cesium rubidium manganese chloride (Cs<sub>2</sub>RbMnCl<sub>6</sub>) (I4/mmm, #139) / r2SCAN+U+rVV10 shifted to the HSE06 gap / refractive index at long wavelengths 1.73 / electronic permittivity 2.98 / refractive index at 589 nm 1.71 / birefringence at long wavelengths 0.116 / birefringence at 589 nm 0.129 / onset of direct absorption at 1 per μm 1.77 eV
BaC<sub>2</sub>S<sub>2</sub>O<sub>6</sub>F<sub>6</sub> (C2/c, #15) / r2SCAN+rVV10 shifted to the HSE06 gap / refractive index at long wavelengths 1.54 / electronic permittivity 2.37 / refractive index at 589 nm 1.55 / birefringence at long wavelengths 0.046 / birefringence at 589 nm 0.047 / Abbe number 81
C<sub>14</sub>H<sub>14</sub>BrF<sub>3</sub>O<sub>2</sub> (P-1, #2) / r2SCAN+rVV10 shifted to the HSE06 gap / refractive index at long wavelengths 1.68 / electronic permittivity 2.83 / refractive index at 589 nm 1.71 / birefringence at long wavelengths 0.198 / birefringence at 589 nm 0.222 / Abbe number 33
Tl<sub>2</sub>TiSb<sub>2</sub>Se<sub>6</sub> (C2/m, #12) / r2SCAN+rVV10 shifted to the HSE06 gap / refractive index at long wavelengths 4.08 / electronic permittivity 16.6 / refractive index at 589 nm 3.26 / birefringence at long wavelengths 0.933 / birefringence at 589 nm 1.607 / onset of direct absorption at 1 per μm 1.10 eV